Simulation summary

F-modified a-HfO₂ (O → 2 F, 10.0 per nm²), initially bare, recoil ejection of HfF from the surface, kick along the outward normal to the group HfF as a whole with ligands that it shared with its neighbours, which has 5 Hf-O, 2 Hf-F and 1 F-Hf bonds to the surface and whose Hf lies 3.97 Å below the highest atom, 1.19 nm² cell at 0 K, one trajectory after a recoil of 21.07 eV, the departing fragment being the kicked atoms with any ligands that hung on them, less any that have broken away by r2SCAN molecular dynamics (remark: may be off, as the trajectory didn't conserve energy well; a learned potential made the glass) → backward pull on the departing fragment at 109.79 fs 0.76 eV/Å, backward pull on the departing fragment at 130.51 fs 4.24 eV/Å, backward pull on the departing fragment at 154.87 fs 4.31 eV/Å, backward pull on the departing fragment at 191.81 fs 0.24 eV/Å, backward pull on the departing fragment at 239.66 fs 1.86 eV/Å, backward pull on the departing fragment at 298.92 fs -0.38 eV/Å
β-Si3N4(0001) with 6.0 NH2 and 6.0 NH per nm², then modified (NH2 replaced by Br: 0.7 per nm²), recoil ejection of SiBr from the surface, kick along the outward normal to the group SiBr as a whole, which has 3 Si-N bonds to the surface and whose Si lies 2.30 Å below the highest atom, 1.50 nm² cell at 0 K, one trajectory after a recoil of 64.16 eV, the departing fragment being the kicked atoms with any ligands that hung on them, less any that have broken away by r2SCAN molecular dynamics → backward pull on the departing fragment at 36.67 fs 3.77 eV/Å, backward pull on the departing fragment at 41.91 fs 3.47 eV/Å, backward pull on the departing fragment at 87.02 fs 0.29 eV/Å, backward pull on the departing fragment at 105.52 fs 0.12 eV/Å